First-principles data

1. amorphous Al56Zr39Ta5 oxide: r²SCAN+rVV10 (remark: a learned potential made the glass) harmonic phonon specific heat at 100 K 0.181 J/(g K), harmonic phonon specific heat at 150 K 0.300 J/(g K), harmonic phonon specific heat at 200 K 0.402 J/(g K), harmonic phonon specific heat at 250 K 0.481 J/(g K), harmonic phonon specific heat at 300 K 0.542 J/(g K), harmonic phonon specific heat at 400 K 0.623 J/(g K)
2. a-Hf0.76Ge0.24O2: r²SCAN+rVV10 (remark: a learned potential made the glass) harmonic phonon specific heat at 100 K 0.129 J/(g K), harmonic phonon specific heat at 150 K 0.190 J/(g K), harmonic phonon specific heat at 200 K 0.238 J/(g K), harmonic phonon specific heat at 250 K 0.274 J/(g K), harmonic phonon specific heat at 300 K 0.301 J/(g K), harmonic phonon specific heat at 400 K 0.337 J/(g K)
3. a-Ba0.1Te0.9O1.9: r²SCAN+rVV10 (remark: a learned potential made the glass) harmonic phonon specific heat at 500 K 0.413 J/(g K), harmonic phonon specific heat at 600 K 0.425 J/(g K)
4. a-Ge48S36Si16: r²SCAN+rVV10 (remark: a learned potential made the glass) harmonic phonon specific heat at 500 K 0.467 J/(g K), harmonic phonon specific heat at 600 K 0.474 J/(g K)